We ran r²SCAN on BeZnSnGeAs$_4$ (#82) and found that its total magnetic moment per atom is 0.00 Bohr magnetons per atom.

When Sc$_3$PbBiTe (#186) is calculated with r2SCAN+rVV10, the total magnetic moment per atom is 0.00 Bohr magnetons per atom.

We ran HSE on Rb$_2$SnTe$_3$ (#2) and found that its total magnetic moment per atom is 0.00 Bohr magnetons per atom.

We ran r2SCAN+rVV10 on Cs$_4$Si$_4$Te$_3$Se$_7$ (#198) and found that its total magnetic moment per atom is 0.00 Bohr magnetons per atom.